HSE12s run on V4ZnC2As (space group P-6m2), -1.5% uniaxial strain along [11-20] finished: volume = 11.5 Å³ per atom
PBEsol run on tetragonal Fe3GeO4 (space group I-42m), at p = 3 GPa (remark: not the ground state) finished: volume = 12.3 Å³ per atom